Calculated properties

DFT (r2SCAN) run on La2Rh2Al in Immm, No. 71 finished: wavelength of the dip in R(λ) = 480 nm, R at the reflectance dip = 46 %
r²SCAN+rVV10 run on PbEu2S3 in P-3m1, No. 164 finished: wavelength of the dip in R(λ) = 510 nm, R at the reflectance dip = 18 %
DFT (r2SCAN) run on ZrTi2Rh2In3 in Amm2 finished: wavelength of the dip in R(λ) = 400 nm, R at the reflectance dip = 48 %
DFT (r2SCAN) run on La4InGa3 in R-3m, No. 166 finished: wavelength of the dip in R(λ) = 650 nm, R at the reflectance dip = 58 %